Simulation summary

r2SCAN on PBEsol geometries gives randomly distributed substitutional Cu on Al sites in Al1 Ir1 [Pm-3m] (6.1 per 100 lattice sites, or 12% of the Al sites) an approximate Ir share of the projected DOS at the Fermi level of 84 %, an approximate Al share of the projected DOS at the Fermi level of 1 % and an approximate Cu share of the projected DOS at the Fermi level of 15 %.
r2SCAN on PBEsol geometries gives randomly distributed Si vacancies in Nb1 Si2 [P6₂22] (12.2 per 100 lattice sites, or 18% of the Si sites) (remark: many defects may have changed form on relaxing; not fully relaxed) an approximate Nb share of the projected DOS at the Fermi level of 86 % and an approximate Si share of the projected DOS at the Fermi level of 14 %.
r2SCAN on PBEsol geometries predicts that antisite mixing between the sublattices of Al1 Ru1 [Pm-3m] (long-range order parameter 0.91, where 1 is ordered and 0 random) (remark: run without spin, though such a defect may be magnetic) has an approximate Ru share of the projected DOS at the Fermi level of 100 % and an approximate Al share of the projected DOS at the Fermi level of 0.0 %.
r2SCAN on PBEsol geometries gives randomly placed Al atoms on Zr sites in Al3Zr [I4/mmm] (D023 structure, 2.9 per 100 lattice sites, or 12% of the Zr sites) an approximate Zr share of the projected DOS at the Fermi level of 68 % and an approximate Al share of the projected DOS at the Fermi level of 32 %.
r2SCAN on PBEsol geometries gives randomly placed V atoms on Si sites in VSi2 [P6222] (5.8 per 100 lattice sites, or 9% of the Si sites) an approximate V share of the projected DOS at the Fermi level of 94 % and an approximate Si share of the projected DOS at the Fermi level of 6 %.
r2SCAN on PBEsol geometries gives a-Mo₅₀Al₅₀ (melt-quenched) (remark: a learned potential made the glass) an approximate Mo contribution to the projected density of states at the Fermi level of 95 % and an approximate Al contribution to the projected density of states at the Fermi level of 5 %.
r2SCAN on PBEsol geometries gives randomly distributed Si vacancies in Ni1 Si1 [Pnma] (6.2 per 100 lattice sites, or 12% of the Si sites) (remark: many defects may have changed form on relaxing; a cell changed shape, which a film might not allow) an approximate Ni share of the projected DOS at the Fermi level of 86 % and an approximate Si share of the projected DOS at the Fermi level of 14 %.
r2SCAN on PBEsol geometries predicts that randomly distributed O interstitials in Al2 Cu1 [I4/mcm] (6.2 per 100 lattice sites) has an approximate Cu share of the projected DOS at the Fermi level of 55 %, an approximate Al share of the projected DOS at the Fermi level of 42 % and an approximate O share of the projected DOS at the Fermi level of 3 %.
r2SCAN on PBEsol geometries predicts that randomly placed Al atoms on W sites in Al5W [P6322] (6.2 per 100 lattice sites, or 38% of the W sites) has an approximate Al share of the projected DOS at the Fermi level of 47 % and an approximate W share of the projected DOS at the Fermi level of 53 %.
r2SCAN on PBEsol geometries predicts that randomly distributed substitutional Si on Ti sites in N1 Ti1 [Fm-3m] (5.8 per 100 lattice sites, or 12% of the Ti sites) has an approximate Ti share of the projected DOS at the Fermi level of 88 %, an approximate N share of the projected DOS at the Fermi level of 10 % and an approximate Si share of the projected DOS at the Fermi level of 2 %.
r2SCAN on PBEsol geometries gives randomly distributed substitutional Si on Ta sites in Si1 Ta2 [I4/mcm] (6.2 per 100 lattice sites, or 9% of the Ta sites) an approximate Ta share of the projected DOS at the Fermi level of 97 % and an approximate Si share of the projected DOS at the Fermi level of 3 %.
r2SCAN on PBEsol geometries gives randomly distributed substitutional Al on Hf sites in Hf1 N1 [Fm-3m] (2.9 per 100 lattice sites, or 6% of the Hf sites) an approximate Hf share of the projected DOS at the Fermi level of 82 %, an approximate N share of the projected DOS at the Fermi level of 17 % and an approximate Al share of the projected DOS at the Fermi level of 0.0 %.
r2SCAN on PBEsol geometries gives a-Ru₆₀W₁₅N₂₅ (melt-quenched) (remark: a learned potential made the glass) an approximate Ru contribution to the projected density of states at the Fermi level of 85 %, an approximate W contribution to the projected density of states at the Fermi level of 11 % and an approximate N contribution to the projected density of states at the Fermi level of 4 %.
r2SCAN on PBEsol geometries predicts that randomly distributed Al vacancies in Al3 Ti1 [I4/mmm] (D022 structure, 3.1 per 100 lattice sites, or 4% of the Al sites) has an approximate Ti share of the projected DOS at the Fermi level of 87 % and an approximate Al share of the projected DOS at the Fermi level of 13 %.
r2SCAN on PBEsol geometries predicts that a-Ti₅₄C₃₆N₁₀ (melt-quenched) (remark: some light atoms bonded to each other; a learned potential made the glass) has an approximate Ti contribution to the projected density of states at the Fermi level of 93 %, an approximate C contribution to the projected density of states at the Fermi level of 5 % and an approximate N contribution to the projected density of states at the Fermi level of 2 %.
r2SCAN on PBEsol geometries predicts that randomly distributed O interstitials in Al3 Ru2 [I4/mmm] (12.0 per 100 lattice sites) (remark: a cell changed shape, which a film might not allow) has an approximate Al share of the projected DOS at the Fermi level of 4 %, an approximate Ru share of the projected DOS at the Fermi level of 93 % and an approximate O share of the projected DOS at the Fermi level of 3 %.
PBEsol predicts that randomly placed Si atoms on Co sites in Co [P63/mmc] (3.1 per 100 lattice sites, begun with parallel moments) has an approximate Co share of the projected DOS at the Fermi level of 100 % and an approximate Si share of the projected DOS at the Fermi level of 0.0 %.
r2SCAN on PBEsol geometries predicts that amorphous Mo72N18O10 (melt-quenched) (remark: a learned potential made the glass) has an approximate Mo contribution to the projected density of states at the Fermi level of 96 %, an approximate N contribution to the projected density of states at the Fermi level of 2 % and an approximate O contribution to the projected density of states at the Fermi level of 2 %.
r2SCAN on PBEsol geometries gives randomly distributed substitutional B on C sites in C1 W1 [P-6m2] (2.9 per 100 lattice sites, or 6% of the C sites) an approximate W share of the projected DOS at the Fermi level of 84 %, an approximate C share of the projected DOS at the Fermi level of 14 % and an approximate B share of the projected DOS at the Fermi level of 2 %.
r2SCAN on PBEsol geometries gives randomly placed Si atoms on Ni sites in Ni2Si [Pnma] (3.1 per 100 lattice sites, or 5% of the Ni sites) an approximate Si share of the projected DOS at the Fermi level of 8 % and an approximate Ni share of the projected DOS at the Fermi level of 92 %.
r2SCAN on PBEsol geometries gives randomly distributed C interstitials in Mo [Im-3m] (12.0 per 100 lattice sites) an approximate Mo share of the projected DOS at the Fermi level of 99 % and an approximate C share of the projected DOS at the Fermi level of 1 %.
r2SCAN on PBEsol geometries gives antisite mixing between the sublattices of Al1 Mo3 [Pm-3n] (long-range order parameter 0.00, where 1 is ordered and 0 random) an approximate Al share of the projected DOS at the Fermi level of 1 % and an approximate Mo share of the projected DOS at the Fermi level of 99 %.
r2SCAN on PBEsol geometries gives randomly distributed O interstitials in Pt1 Si1 [Pnma] (3.0 per 100 lattice sites) (remark: the perfect host distorts too; many defects may have changed form on relaxing) an approximate Si share of the projected DOS at the Fermi level of 21 %, an approximate Pt share of the projected DOS at the Fermi level of 78 % and an approximate O share of the projected DOS at the Fermi level of 1 %.
r2SCAN on PBEsol geometries predicts that a-Cu₆₅P₃₅ (melt-quenched) (remark: a learned potential made the glass) has an approximate Cu contribution to the projected density of states at the Fermi level of 71 % and an approximate P contribution to the projected density of states at the Fermi level of 29 %.
r2SCAN on PBEsol geometries gives a-Ni₅Al₃ (melt-quenched) (remark: a learned potential made the glass) an approximate Ni contribution to the projected density of states at the Fermi level of 95 % and an approximate Al contribution to the projected density of states at the Fermi level of 5 %.
r2SCAN on PBEsol geometries predicts that randomly distributed substitutional Cl on Rh sites in Al1 Rh1 [Pm-3m] (6.1 per 100 lattice sites, or 12% of the Rh sites) (remark: many defects may have changed form on relaxing) has an approximate Rh share of the projected DOS at the Fermi level of 90 %, an approximate Al share of the projected DOS at the Fermi level of 7 % and an approximate Cl share of the projected DOS at the Fermi level of 3 %.
r2SCAN on PBEsol geometries gives a-IrSi (melt-quenched) (remark: a learned potential made the glass) an approximate Ir contribution to the projected density of states at the Fermi level of 87 % and an approximate Si contribution to the projected density of states at the Fermi level of 13 %.
r2SCAN on PBEsol geometries gives randomly distributed Al vacancies in Al2 Y1 [Fd-3m] (5.9 per 100 lattice sites, or 9% of the Al sites) an approximate Y share of the projected DOS at the Fermi level of 85 % and an approximate Al share of the projected DOS at the Fermi level of 15 %.
r2SCAN on PBEsol geometries gives randomly distributed B interstitials in Ir [Fm-3m] (5.8 per 100 lattice sites) an approximate Ir share of the projected DOS at the Fermi level of 100 % and an approximate B share of the projected DOS at the Fermi level of 0.0 %.
PBEsol gives randomly placed Fe atoms on Si sites in FeSi2 [P4/mmm] (6.2 per 100 lattice sites, or 9% of the Si sites, begun with parallel moments) an approximate Fe share of the projected DOS at the Fermi level of 94 % and an approximate Si share of the projected DOS at the Fermi level of 6 %.
r2SCAN on PBEsol geometries gives randomly placed Si vacancies in Pt2Si [I4/mmm] (6.1 per 100 lattice sites, or 18% of the Si sites) (remark: even the perfect host changes shape in PBEsol, so it may not keep this structure) an approximate Si share of the projected DOS at the Fermi level of 5 % and an approximate Pt share of the projected DOS at the Fermi level of 95 %.
r2SCAN on PBEsol geometries predicts that randomly placed Ti atoms on Al sites in TiAl [P4/mmm] (5.9 per 100 lattice sites, or 12% of the Al sites) has an approximate Ti share of the projected DOS at the Fermi level of 98 % and an approximate Al share of the projected DOS at the Fermi level of 2 %.